Simulation summary

Crystal	Symmetry	Theory	Remark	Magnetic moment [μB/atom]
TiVGe	P4/nmm	r2SCAN	-	0.0
GdYI5Br	P1	r2SCAN+rVV10	the magnetic order is undecided	0.9
NbVMoO8	P1	r2SCAN+U	-	0.0
Ag1 F1 Pb1 S1	P4/nmm	r2SCAN+rVV10	-	0.0
Th2Co2AlC	Immm	r2SCAN	-	0.0
Al1 Co4 Zr1	F-43m	r2SCAN	-	0.9
gamma-silver tungstate	Fd-3m	r2SCAN+U	-	0.0
Al3 La2 Os9 Y4	R-3m	r2SCAN	-	0.2
CsBaPaO4	I4mm	PBEsol	-	0.0
B2 F1 Ga1 O5 Pb1	Pmn21	PBE	-	0.0
Cr1 F4 Rb1	C2/c	r2SCAN+U	-	0.0
half-Heusler LiMgBi	-	HSE06	-	0.0
K1 S3 Tl5	Cm	r2SCAN	-	0.0
Au2 Mg1 Sm1	Fm-3m	PBE	4f moments left out	0.0
F3 Li4 Lu1 O2	R3m	HSE06	-	0.0
Cu1 P1 S1	Pnma	HSEsol	-	0.0